Relaxed structures from a DFT study of the In vacancy at the In core of the 30° Shockley partial in InP (F-43m)

They can include metastable forms and reference structures, such as a clean host or a free molecule. Learned potentials proposed many of the starting structures, and made any amorphous part.

The defect in the dipole's cell (In287P288, net moment 1 μB), relaxed in r2SCAN:
575
Lattice="22.3452 -20.4671 0.9988 21.172 20.4671 -0.9253 0 0 16.707" pbc="T T T"
P 13.004 9.79 -0.397
In 15.427 10.65 -0.282
In 29.914 10.632 -0.342
P 15.449 13.216 -0.281
P 17.897 6.389 -0.217
P 25.148 6.37 -0.176
In 20.317 7.228 -0.178
In 27.555 7.219 -0.237
P 20.284 9.784 -0.205
P 27.514 9.776 -0.249
In 22.698 10.627 -0.198
P 22.696 13.185 -0.171
In 25.103 14.033 -0.202
In 17.876 14.058 -0.194
P 22.817 2.966 -0.083
In 17.975 3.837 -0.139
In 25.224 3.812 -0.103
P 17.943 16.619 -0.124
P 25.126 16.589 -0.126
In 20.369 17.478 -0.084
In 15.866 0.442 0.046
P 13.526 -0.48 0.144
P 20.553 -0.43 0.058
P 27.79 -0.445 0.077
In 22.964 0.413 0.052
P 18.3 -3.83 0.211
P 25.576 -3.845 0.222
In 20.709 -2.983 0.182
In 13.551 -3.036 0.294
In 27.998 -2.991 0.256
P 30.524 -7.234 0.406
P 32.951 -3.745 0.385
In 11.177 -6.569 0.48
In 32.939 -6.318 0.497
P 11.227 -4.052 0.492
P 8.739 -7.291 0.617
In 6.344 -3.012 0.732
In 35.386 -2.945 0.802
P 6.387 -0.447 0.866
In 4.051 0.466 0.978
P 35.619 -0.392 1.148
P 42.884 -0.426 1.051
In 40.465 0.43 1.061
P 4.405 3 1.234
In 6.857 3.83 1.301
P 6.919 6.386 1.422
In 35.935 3.887 1.457
P 35.965 6.438 1.536
P 9.973 -0.639 1.631
In 9.358 7.202 1.623
P 11.894 2.92 1.722
P 33.514 3.157 1.693
In 31.15 7.271 1.695
P 31.133 9.821 1.732
In 11.792 10.668 1.673
P 14.245 6.383 1.773
P 28.764 6.385 1.85
P 16.649 9.795 1.817
In 26.314 10.624 1.847
In 14.306 3.826 1.854
In 28.833 3.824 1.897
P 21.529 6.376 1.919
In 16.669 7.235 1.857
In 23.943 7.22 1.912
P 23.905 9.778 1.889
In 19.07 10.639 1.877
P 19.083 13.199 1.898
P 26.304 13.181 1.874
In 21.5 14.048 1.922
P 19.191 2.976 1.972
P 26.433 2.969 1.995
In 21.606 3.82 1.996
P 21.555 16.608 2
In 23.968 17.469 1.985
P 31.273 -0.457 2.124
In 12.245 0.408 2.146
In 26.577 0.418 2.135
In 33.509 0.67 2.065
P 19.505 -17.484 2.249
In 21.916 -16.624 2.22
P 16.959 -0.425 2.196
P 24.18 -0.443 2.153
In 19.364 0.427 2.154
P 21.998 -14.065 2.321
In 24.414 -13.214 2.334
In 21.995 -6.393 2.345
P 21.931 -3.837 2.277
In 17.107 -2.979 2.305
In 24.346 -2.995 2.291
In 17.195 -13.192 2.376
P 24.442 -10.654 2.372
P 17.2 -10.637 2.417
In 19.608 -9.793 2.37
In 26.863 -9.81 2.422
P 26.856 -7.25 2.397
P 19.583 -7.237 2.359
In 14.753 -6.404 2.445
P 14.712 -3.846 2.409
P 29.239 -3.84 2.383
In 31.669 -2.976 2.435
In 29.279 -6.399 2.473
In 9.961 -3.105 2.474
P 31.725 -10.691 2.57
In 12.373 -9.818 2.56
P 12.357 -7.267 2.606
P 34.157 -7.225 2.609
In 7.534 -6.444 2.715
In 36.59 -6.4 2.807
P 7.558 -3.89 2.771
In 7.817 0.426 2.799
P 36.647 -3.837 2.873
In 39.092 -3.009 2.978
P 2.944 -0.436 3.077
In 0.546 0.435 3.11
P 39.342 -0.456 3.178
In 36.974 0.421 3.206
P 8.133 2.926 3.374
P 37.1 2.981 3.525
In 34.777 7.269 3.642
In 10.592 3.722 3.748
P 10.583 6.306 3.734
In 32.349 3.992 3.803
P 32.348 6.514 3.801
In 13 7.211 3.843
P 13.003 9.784 3.782
In 29.93 10.646 3.834
In 27.562 7.232 3.939
P 27.526 9.789 3.929
In 15.429 10.636 3.899
P 15.452 13.2 3.909
P 15.531 2.971 3.981
P 30.019 2.982 4.008
In 17.959 3.82 4.043
P 17.888 6.379 3.96
P 25.157 6.377 4.003
In 20.309 7.225 3.999
P 20.283 9.785 3.969
In 22.699 10.634 3.978
P 22.708 13.196 4.003
In 17.877 14.042 3.992
In 25.119 14.051 3.973
P 25.182 16.614 4.047
P 22.827 2.97 4.095
In 25.231 3.821 4.076
P 17.938 16.601 4.074
In 20.36 17.463 4.101
P 20.598 -0.434 4.235
In 15.67 0.426 4.247
In 22.995 0.419 4.237
In 30.113 0.421 4.22
P 23.117 -17.476 4.307
In 25.541 -16.616 4.325
P 27.744 -0.456 4.264
In 18.326 -16.619 4.354
P 25.622 -14.059 4.427
In 20.796 -13.206 4.416
P 23.209 -7.242 4.442
P 18.323 -3.838 4.387
P 25.569 -3.847 4.4
In 20.726 -2.988 4.361
In 27.991 -3.004 4.446
P 13.228 -0.435 4.372
P 18.387 -14.058 4.453
In 28.048 -13.215 4.501
P 28.087 -10.652 4.522
P 20.812 -10.646 4.457
In 16.002 -9.798 4.517
In 23.227 -9.8 4.457
P 15.976 -7.246 4.516
In 18.38 -6.393 4.451
In 25.629 -6.404 4.474
In 13.477 -2.987 4.476
P 13.602 -10.655 4.614
In 30.515 -9.806 4.639
P 30.527 -7.233 4.582
P 32.98 -3.756 4.58
In 11.114 -6.361 4.668
In 32.95 -6.342 4.677
P 11.058 -3.769 4.686
P 8.734 -7.265 4.796
In 6.428 -3.003 4.9
In 35.441 -2.998 4.971
P 6.721 -0.442 4.989
In 4.271 0.425 5.117
P 35.797 -0.459 5.323
P 42.871 -0.444 5.256
In 40.488 0.437 5.304
In 33.547 0.666 5.277
P 4.437 2.98 5.398
In 6.877 3.812 5.458
In 35.969 3.912 5.635
P 6.929 6.375 5.585
P 35.978 6.453 5.723
In 9.361 7.201 5.792
P 11.842 2.885 5.929
P 33.567 3.126 5.862
In 31.148 7.284 5.917
P 31.133 9.829 5.919
In 11.793 10.665 5.852
In 14.276 3.795 6.043
P 14.23 6.359 5.955
P 28.763 6.391 6.031
In 16.657 7.219 6.035
P 16.645 9.781 5.998
In 26.31 10.62 6.023
P 19.197 2.978 6.146
In 28.821 3.836 6.09
P 21.529 6.378 6.094
In 23.941 7.221 6.088
P 23.901 9.777 6.065
In 19.068 10.629 6.055
P 19.087 13.189 6.079
P 26.295 13.175 6.055
In 21.503 14.045 6.098
In 23.976 17.476 6.146
P 26.432 2.966 6.179
In 21.61 3.822 6.172
P 21.564 16.604 6.174
P 16.979 -0.434 6.296
P 31.461 -0.393 6.298
In 19.377 0.428 6.296
P 19.51 -17.476 6.438
In 21.922 -16.614 6.404
P 24.187 -0.441 6.352
In 26.584 0.415 6.356
P 21.998 -14.056 6.5
In 24.412 -13.2 6.513
P 24.445 -10.642 6.548
P 19.585 -7.233 6.544
In 21.998 -6.391 6.528
P 14.712 -3.856 6.536
P 21.935 -3.834 6.464
In 17.106 -2.987 6.462
In 24.351 -2.994 6.477
In 17.213 -13.184 6.558
P 17.204 -10.631 6.603
In 19.613 -9.789 6.553
In 26.868 -9.8 6.603
P 26.866 -7.238 6.574
In 14.759 -6.411 6.603
P 29.261 -3.823 6.56
In 31.685 -2.942 6.613
In 12.105 0.401 6.567
P 31.726 -10.691 6.746
In 12.377 -9.827 6.697
P 12.36 -7.278 6.695
In 29.292 -6.389 6.653
P 34.158 -7.227 6.795
In 7.526 -6.458 6.904
In 9.925 -3.103 6.913
In 36.594 -6.41 6.998
P 7.525 -3.909 6.992
P 36.648 -3.846 7.075
In 39.088 -3.001 7.171
P 2.99 -0.428 7.175
In 7.673 0.442 7.224
In 0.593 0.438 7.251
P 39.3 -0.442 7.387
In 36.927 0.479 7.461
P 8.087 2.961 7.576
P 9.928 -0.629 7.738
P 37.102 3.018 7.718
In 34.776 7.284 7.836
In 10.558 3.742 7.944
P 10.573 6.32 7.913
In 32.379 3.895 8.003
P 32.371 6.443 7.98
In 12.995 7.215 8.021
P 13.003 9.787 7.961
In 29.913 10.629 8.022
P 17.895 6.391 8.137
In 27.552 7.219 8.127
P 20.281 9.785 8.15
P 27.514 9.774 8.106
In 15.43 10.636 8.079
P 15.455 13.2 8.097
P 15.559 2.976 8.154
P 30.02 2.997 8.194
In 17.973 3.839 8.215
P 25.147 6.371 8.181
In 20.315 7.229 8.176
In 22.696 10.629 8.156
P 22.694 13.186 8.184
In 17.881 14.045 8.169
In 25.101 14.034 8.152
P 25.124 16.59 8.229
P 22.822 2.967 8.274
In 25.228 3.815 8.264
P 17.953 16.604 8.251
In 20.376 17.472 8.278
P 20.562 -0.427 8.42
P 27.848 -0.44 8.438
In 15.863 0.442 8.4
In 22.976 0.415 8.428
In 30.235 0.461 8.399
P 23.132 -17.474 8.48
In 18.34 -16.612 8.549
In 25.555 -16.616 8.487
In 20.712 -2.98 8.539
P 13.524 -0.481 8.498
P 18.393 -14.053 8.637
P 25.629 -14.059 8.594
In 20.802 -13.201 8.599
P 20.82 -10.643 8.636
In 23.234 -9.794 8.637
P 23.221 -7.236 8.619
In 18.367 -6.386 8.63
P 18.302 -3.828 8.566
P 25.591 -3.834 8.577
In 13.549 -3.036 8.648
In 28.016 -2.994 8.633
In 28.057 -13.224 8.669
P 28.089 -10.658 8.697
In 15.988 -9.791 8.699
P 15.958 -7.234 8.698
In 25.64 -6.392 8.653
P 13.577 -10.628 8.794
In 30.515 -9.807 8.816
P 30.526 -7.233 8.763
In 11.175 -6.57 8.834
P 11.226 -4.053 8.845
P 32.966 -3.752 8.761
In 32.946 -6.337 8.861
P 8.738 -7.293 8.973
In 6.342 -3.011 9.086
In 35.422 -2.993 9.166
P 6.385 -0.446 9.221
In 4.049 0.466 9.335
P 42.931 -0.434 9.422
P 35.745 -0.45 9.529
In 40.533 0.436 9.478
P 4.402 3.001 9.588
In 6.855 3.83 9.655
P 6.919 6.386 9.776
In 35.989 3.896 9.868
P 35.978 6.445 9.905
P 9.971 -0.638 9.983
In 9.357 7.203 9.977
In 11.79 10.673 10.031
P 11.893 2.92 10.075
P 33.57 3.151 10.122
P 14.244 6.383 10.127
In 31.161 7.256 10.092
P 31.137 9.809 10.091
In 33.618 0.657 10.21
In 14.304 3.826 10.208
P 28.768 6.384 10.208
In 16.668 7.233 10.214
P 16.649 9.792 10.18
P 23.903 9.779 10.243
In 19.07 10.637 10.236
In 26.312 10.625 10.202
P 26.303 13.181 10.226
P 19.19 2.978 10.325
In 21.605 3.822 10.35
In 28.84 3.827 10.311
P 21.527 6.378 10.273
In 23.94 7.222 10.268
P 19.083 13.196 10.263
In 21.499 14.047 10.281
In 23.968 17.469 10.343
P 26.445 2.963 10.353
P 21.556 16.605 10.364
P 16.957 -0.425 10.549
P 24.234 -0.432 10.513
In 12.242 0.408 10.499
In 19.361 0.428 10.508
In 26.653 0.414 10.538
P 19.52 -17.475 10.627
In 21.93 -16.618 10.583
P 21.942 -3.829 10.63
P 31.404 -0.421 10.562
P 22.004 -14.059 10.679
In 17.209 -13.185 10.742
In 24.42 -13.208 10.69
P 24.447 -10.647 10.726
In 19.614 -9.787 10.726
P 19.589 -7.231 10.713
In 22.002 -6.385 10.701
P 29.262 -3.821 10.749
In 17.106 -2.979 10.659
In 24.358 -2.986 10.651
P 17.206 -10.631 10.773
In 26.869 -9.801 10.778
P 26.865 -7.24 10.752
In 14.753 -6.404 10.799
In 29.288 -6.384 10.836
P 14.711 -3.847 10.762
In 9.96 -3.105 10.827
In 31.703 -2.976 10.839
P 31.724 -10.69 10.926
In 12.374 -9.821 10.916
P 12.357 -7.27 10.958
P 34.152 -7.22 10.979
In 7.533 -6.442 11.069
P 7.557 -3.889 11.125
In 36.584 -6.391 11.177
In 7.817 0.427 11.152
P 36.633 -3.836 11.266
In 39.077 -3.006 11.34
P 2.953 -0.438 11.44
P 39.336 -0.455 11.54
In 0.558 0.435 11.49
In 36.956 0.401 11.741
P 8.133 2.927 11.728
P 37.108 2.988 11.937
In 34.771 7.268 12.018
In 10.592 3.723 12.102
P 10.583 6.307 12.088
P 13.002 9.787 12.137
P 32.366 6.449 12.164
In 13 7.214 12.197
In 29.931 10.646 12.188
P 15.53 2.971 12.334
In 32.418 3.903 12.344
P 17.888 6.378 12.315
In 27.563 7.232 12.3
P 20.284 9.783 12.325
P 27.526 9.789 12.28
In 15.425 10.645 12.259
In 22.699 10.634 12.333
P 15.446 13.208 12.274
In 25.12 14.05 12.328
P 22.828 2.97 12.444
P 30.041 2.974 12.383
In 17.957 3.82 12.396
In 25.234 3.819 12.432
P 25.157 6.376 12.354
In 20.309 7.225 12.354
P 22.71 13.194 12.359
In 17.87 14.052 12.351
P 17.925 16.609 12.439
P 25.185 16.613 12.403
In 20.347 17.464 12.459
P 20.603 -0.433 12.582
P 27.893 -0.42 12.636
In 15.667 0.426 12.599
In 23.002 0.418 12.58
P 23.122 -17.476 12.671
In 18.316 -16.614 12.735
In 25.543 -16.615 12.683
P 18.325 -3.837 12.739
In 20.729 -2.986 12.713
P 13.225 -0.435 12.725
P 18.395 -14.053 12.817
P 25.624 -14.058 12.783
In 20.8 -13.2 12.774
P 20.817 -10.64 12.813
In 23.231 -9.792 12.811
P 23.218 -7.234 12.796
In 18.381 -6.392 12.804
In 25.639 -6.39 12.83
P 25.588 -3.832 12.752
In 13.477 -2.987 12.829
In 28.011 -2.973 12.819
In 30.336 0.436 12.783
In 28.049 -13.212 12.855
P 28.088 -10.651 12.877
In 16.001 -9.799 12.875
P 15.977 -7.246 12.87
P 30.529 -7.229 12.94
P 13.601 -10.655 12.967
In 30.514 -9.799 12.994
In 11.114 -6.362 13.02
In 32.94 -6.3 13.041
P 11.058 -3.769 13.038
P 32.981 -3.734 12.969
P 8.734 -7.265 13.147
In 6.43 -3.003 13.255
In 35.426 -2.792 13.314
P 6.726 -0.441 13.345
P 35.318 -0.26 13.527
In 4.277 0.425 13.477
P 42.851 -0.443 13.621
In 40.453 0.421 13.685
P 4.44 2.98 13.754
In 6.88 3.814 13.812
P 6.93 6.376 13.938
In 35.8 3.887 14.015
P 35.967 6.441 14.084
In 9.362 7.205 14.145
P 33.573 2.748 14.227
In 11.792 10.678 14.204
P 11.843 2.886 14.283
P 14.231 6.36 14.308
In 31.162 7.274 14.262
P 31.134 9.823 14.266
In 14.277 3.796 14.396
P 21.53 6.376 14.447
P 28.767 6.39 14.38
In 16.658 7.221 14.39
In 23.943 7.219 14.44
P 16.646 9.782 14.352
P 23.903 9.776 14.418
In 19.068 10.631 14.41
In 26.311 10.619 14.375
P 19.087 13.191 14.432
P 26.297 13.174 14.408
P 19.197 2.977 14.497
P 26.431 2.962 14.526
In 21.61 3.821 14.52
In 28.829 3.828 14.456
In 21.503 14.046 14.452
P 21.563 16.605 14.526
In 23.975 17.475 14.499
P 16.977 -0.434 14.646
In 19.375 0.426 14.641
P 24.19 -0.442 14.688
In 26.596 0.405 14.673
P 19.51 -17.486 14.804
In 21.914 -16.617 14.765
P 21.935 -3.835 14.815
In 17.106 -2.987 14.814
In 24.35 -2.994 14.825
P 31.777 -0.255 14.769
P 21.997 -14.059 14.856
In 17.193 -13.193 14.915
In 24.41 -13.201 14.868
P 24.444 -10.643 14.902
In 19.609 -9.791 14.906
P 19.584 -7.234 14.897
P 26.867 -7.238 14.928
In 21.997 -6.391 14.88
P 14.713 -3.855 14.888
P 29.273 -3.815 14.915
In 12.107 0.402 14.921
P 17.202 -10.636 14.958
In 12.375 -9.825 15.05
In 26.866 -9.797 14.956
P 12.36 -7.275 15.047
In 14.759 -6.411 14.956
In 29.291 -6.372 15.005
In 31.66 -2.777 14.96
P 31.727 -10.688 15.098
P 34.153 -7.218 15.145
In 7.528 -6.457 15.255
In 36.572 -6.351 15.338
P 7.528 -3.908 15.345
In 9.927 -3.103 15.267
P 36.609 -3.787 15.405
In 39.047 -2.962 15.518
P 2.986 -0.428 15.53
In 0.585 0.434 15.605
In 7.678 0.443 15.579
In 36.658 0.464 15.614
P 39.132 -0.4 15.714
P 8.089 2.962 15.93
P 37.059 2.991 16.047
P 9.932 -0.629 16.093
In 32.417 3.846 16.176
In 34.75 7.286 16.173
In 10.561 3.743 16.298
P 10.575 6.321 16.266
P 32.361 6.419 16.325
In 12.997 7.218 16.373
P 15.56 2.976 16.507
P 30.031 2.977 16.534
In 30.191 0.401 16.592
P 23.134 -17.478 16.835
In 25.555 -16.617 16.841
In 18.284 -16.63 16.888
P 25.628 -14.06 16.948
P 18.382 -14.067 16.988
In 20.788 -13.211 16.95
In 28.057 -13.225 17.022
P 20.814 -10.651 16.988
P 28.089 -10.66 17.05
In 15.983 -9.793 17.049
In 23.227 -9.802 16.989
P 23.213 -7.244 16.972
In 18.365 -6.387 16.982
In 25.632 -6.4 17.002
P 13.573 -10.624 17.148
P 15.957 -7.235 17.051
In 30.514 -9.806 17.167
